{"compound": "Al₅RuCuCo₂Pt", "space_group": "Cm", "method": "DFT-PBEsol", "density of states N(E) averaged over approximately EF ± 0.4 eV [states/eV per atom]": 0.623, "enthalpy of mixing ΔH_mix from the C2/m end members PtCo₂Cu₂Al₅ and PtCo₂Ru₂Al₅ [meV/atom]": -1.273}
{"compound": "(110) GaTi₃O surface", "space_group": "Cmcm", "system": "slab thickness = 8.9 Å", "method": "DFT (LDA)", "density of states N(E) averaged over approximately EF ± 0.2 eV [states/eV per atom]": 1.035}